Compound  Symmetry  Method  Mean shortest distance from Sn to any other atom [Å]
Sn5Si4C3  Cm  PBE  2.300
SnGe4C  Cm  PBEsol  2.258